DFT results

NaCoH2BP2O9 (P21/c) was studied in r²SCAN+U shifted to the HSE06 gap, where its RI at 589 nm (31° from the c axis) equals 1.58, its n_b(589 nm) equals 1.59 and its 589 nm refractive index along an indicatrix axis inclined at 13° to a equals 1.61.
Cu3Zn(OH)6Cl2 (R-3m) was studied in r²SCAN shifted to the HSE06 gap, where its n_o(589 nm) equals 1.86 and its index of refraction along c at a wavelength of 589 nm equals 1.77.
Na3La2SmS6 (C2/m) was studied in r²SCAN+rVV10 shifted to the HSE06 gap, where its refractive index n for 589 nm light polarised normal to (001) equals 2.25, its refractive index n_a at 589 nm equals 2.39 and its n_b(589 nm) equals 2.39.
C9H13Cl2CoNS2 (P-1) was studied in r²SCAN+rVV10 shifted to the HSE06 gap, where its 589 nm refractive index along an indicatrix axis inclined at 35° to a equals 1.72, its RI at 589 nm (vibration direction 51° from b) equals 1.80 and its RI at 589 nm (vibration direction 42° from b) equals 1.82.
Within r²SCAN shifted to the HSE06 gap, Al10Si2O19 (Pm) is found to have a 589 nm refractive index along an indicatrix axis inclined at 10° to a of 1.60, a refractive index approximately perpendicular to (001) at a wavelength of 589 nm of 1.61 and a n_b(589 nm) of 1.62.
Within r²SCAN shifted to the HSE06 gap, AlCmO3 (R-3c) is found to have a n_o(589 nm) of 2.05 and an index of refraction along c at a wavelength of 589 nm of 2.02.
Rb8Co3O8 (C2/m) was studied in r²SCAN+U shifted to the HSE06 gap, where its n_b(589 nm) equals 1.63, its 589 nm refractive index along an indicatrix axis inclined at 33° to a equals 1.76 and its RI at 589 nm (16° from the c axis) equals 1.84.
Within r²SCAN+U shifted to the HSE06 gap, Cs4UBr7 (C2/m) is found to have an index of refraction at 589 nm approximately perpendicular to the bc-plane of 1.72, a RI at 589 nm (8° from the c axis) of 1.73 and a n_b(589 nm) of 1.74.